DFT results

PBEsol run on tetragonal K2MnI5Br in I4mm, #107 finished: ΔEf = -1.03 eV atom⁻¹
PBEsol run on tetragonal MgVGe in P4/nmm, #129 finished: ΔEf = -0.28 eV atom⁻¹
r2SCAN run on rhombohedral KYSTe in R3m, #160 finished: ΔEf = -1.91 eV atom⁻¹
RPA@r²SCAN run on HInSe2 in R3m finished: ΔEf = -0.32 eV atom⁻¹
rev-vdW-DF2 run on tetragonal ordered In0.5Ga0.5As0.25Sb0.75 in P-4m2, #115 (remark: doubtful: the cell isn't fully relaxed) finished: ΔEf = -0.12 eV atom⁻¹
HSE06 run on rhombohedral ordered Mg0.25Cd0.5Zn0.25O in R3m, #160 (remark: doubtful: it includes the strain energy of another functional's geometry) finished: ΔEf = -1.51 eV atom⁻¹
HSE06 run on NbW3VC5 in P3m1 (remark: doubtful: it includes the strain energy of another functional's geometry) finished: ΔEf = -0.18 eV atom⁻¹
MACE-MPA-0 (machine-learned potential) run on orthorhombic ordered Ba0.5Ca0.5BiO2I in Amm2, #38 finished: ΔEf = -1.98 eV atom⁻¹
MACE-MPA-0 (machine-learned potential) run on rhombohedral ordered Sr0.5Ba0.5Br in R-3m, #166 (remark: doubtful: it relaxed to a cell whose proportions differ from the given one's by over 8%) finished: ΔEf = -1.60 eV atom⁻¹
HSE06 run on hexagonal ScPt2Ga in P63/mmc, #194 (remark: doubtful: it includes the strain energy of another functional's geometry) finished: ΔEf = -1.20 eV atom⁻¹
HSE06 run on tetragonal ordered KNaS0.5Se0.5 in P4mm, #99 finished: ΔEf = -1.18 eV atom⁻¹
PBEsol run on BaCaZn2Ga2 in P-3m1 finished: ΔEf = -0.40 eV atom⁻¹
HSE06 run on rhombohedral V2GaC in R3m, #160 finished: ΔEf = -0.63 eV atom⁻¹
AM05 run on orthorhombic ordered Mg0.5Cd0.25Zn0.25Se0.5S0.5 in Amm2, #38 finished: ΔEf = -0.93 eV atom⁻¹
HSE06 run on rhombohedral La3Au3BiSbPH3 in R3, #146 finished: ΔEf = -0.83 eV atom⁻¹
HSE06 run on tetragonal SrIrCoSi2 in I-4m2, #119 finished: ΔEf = -0.66 eV atom⁻¹
LDA run on orthorhombic SrMgGaAl2 in Imm2, #44 finished: ΔEf = -0.33 eV atom⁻¹
HSE06 run on wurtz-stannite MnCu2SiS4 finished: ΔEf = -0.77 eV atom⁻¹
PET-OMAD-S+D3(BJ) (machine-learned potential) run on trigonal Ga6Se5S in P3m1, #156 finished: ΔEf = -0.55 eV atom⁻¹
optB88-vdW run on tetragonal TiPtPdZn in I-4m2, #119 finished: ΔEf = -0.74 eV atom⁻¹
r²SCAN+D3(BJ) run on Nb3S3SeTe2 in Cm finished: ΔEf = -0.98 eV atom⁻¹
PET-OMAD-S (machine-learned potential) run on monoclinic BaP in C2/m, #12 finished: ΔEf = -1.00 eV atom⁻¹
SevenNet-l3i5 (machine-learned potential) run on rhombohedral Au5Pd in R32, #155 finished: ΔEf = -0.04 eV atom⁻¹
LDA run on orthorhombic CuAgIn4Sn4 in Amm2, #38 (remark: doubtful: it includes the strain energy of another functional's geometry) finished: ΔEf = 0.06 eV atom⁻¹
rVV10 run on GaAl2Te3 in C2/m finished: ΔEf = -0.37 eV atom⁻¹
AM05 run on tetragonal Zr2Ir in I4/mmm, #139 finished: ΔEf = -0.58 eV atom⁻¹
PBEsol run on KLi2Ag2NBr2 in R-3m finished: ΔEf = -0.50 eV atom⁻¹
HSE06 run on tetragonal ordered Sr0.5Ca0.5NbNO2 in I4mm, #107 finished: ΔEf = -2.34 eV atom⁻¹
r2SCAN run on hexagonal SrAu2Al3 in P6/mmm, #191 finished: ΔEf = -0.58 eV atom⁻¹
PBEsol run on tetragonal SrZnSn3 in I4mm, #107 finished: ΔEf = -0.32 eV atom⁻¹
PET-OMat-S (machine-learned potential) run on orthorhombic Pd4Ge in Cmmm, #65 finished: ΔEf = -0.34 eV atom⁻¹
r2SCAN run on tetragonal Sc3Si2 in P4/mbm, #127 finished: ΔEf = -0.79 eV atom⁻¹